DFT results

t-elemental selenium, P = 4 GPa; PET-MAD-S 1.6+D3(BJ) (machine-learned potential); lowest Γ-point phonon frequency excluding acoustic modes (imaginary reported as negative): 135.2 cm-1
chalcopyrite ZnGeAs2 in I-42d, +1.5% uniaxial strain along [001]; PET-OMat-S (machine-learned potential); lowest Γ-point phonon frequency excluding acoustic modes (imaginary reported as negative): 70.93 cm-1
AlN in P63/mmc, +0.75% uniaxial strain along [11-20]; PBE; lowest Γ-point phonon frequency excluding acoustic modes (imaginary reported as negative): 169.3 cm-1
Zn5S3Te2 in I4/mmm; PET-OMat-S (machine-learned potential); lowest Γ-point phonon frequency excluding acoustic modes (imaginary reported as negative): -130.0 cm-1